- a-Si–La–Al–O–N (33.7 at.% Si, 4.1 at.% La, 2.8 at.% Al, 22.6 at.% O and 36.8 at.% N): r2SCAN+rVV10 (remark: a learned potential made the glass) density 3.38 g/cm³
- a-In<sub>23.9</sub>Sn<sub>13.4</sub>O<sub>62.7</sub>: r2SCAN+rVV10 (remark: a learned potential made the glass) density 6.73 g/cm³